Simulation summary

a-GaZnO (Ga:Zn = 5:1), Ga atom (bonded to 4 O; to 5 O without the defect; 2.37 Å from the defect) at an O vacancy with one H 3.9 Å away (charge +1; as H on metal; the missing O was bonded to 3 Ga; the metals nearest to the vacant site are Ga at 1.8 Å, Ga at 2.1 Å, Ga at 2.4 Å, Ga at 2.9 Å and Ga at 3.2 Å); DFT (r2SCAN) (remark: such values missed their lab check; a learned potential made the glass); ⁷¹Ga quadrupolar coupling constant C_Q: 11.7 MHz; asymmetry ηQ of the quadrupole coupling tensor: 0.75
a-InGaO (In:Ga = 1:5), Ga atom (bonded to 4 O; 3.40 Å from the defect) at an O vacancy holding one H (charge -1; as H on metal; the missing O was bonded to 1 In and 2 Ga; nearest metals Ga at 1.6 Å, In at 1.7 Å, Ga at 2.2 Å, Ga at 3.3 Å and In at 3.4 Å); LAK on r2SCAN geometries (remark: such values missed their lab check; a learned potential made the glass; metals trap two of the electrons, and in HSE06 such forms are almost never as stable as charge +1; includes a lasting rearrangement of the glass); ⁷¹Ga quadrupolar coupling constant C_Q: 13.6 MHz